DFT results

Compound	System	Functional	Remark	log10 γ (reaction probability per gas-phase collision with the surface, no blocking by the layer, 300 °C)
the reaction CH3CH(CH3)OH* → CH3C(CH3)OH* + H* on Ir(111) precovered with 1.9 hfac per nm²	1.61 nm² cell, hfac: hexafluoroacetylacetonate	harmonic transition-state theory on rev-vdW-DF2	this method missed its lab check on clean surfaces' barriers; the barrier may be too low, as DFT didn't follow the whole path; any barrier to entering the layer is left out; may be too fast, as any rise to the separated fragments isn't counted	-0.2
reaction Ru(cymene)(chd)* → Ru(cyclo[CH2CHCHCHCHCH])(cymene)* + H* on Ru(0001) precovered with 5.7 CO per nm²	1.59 nm² cell, chd: 1,3-cyclohexadiene, cymene: p-cymene	harmonic transition-state theory on RPBE//rev-vdW-DF2	any barrier to entering the layer is left out; may be too fast, as any rise to the separated fragments isn't counted	-23.6
reaction MoCp(CO)2(NO)* → Mo(cyclo[CCHCHCHCH])(CO)2(NO)* + H* on Mo(321) precovered with 1.8 (Cp) per nm²	supercell area of 1.67 nm²	harmonic transition-state theory on r²SCAN+rVV10//rev-vdW-DF2	the same calculation in rev-vdW-DF2 missed its lab check on clean surfaces' barriers; may be too fast, as any rise to the separated fragments isn't counted	0.0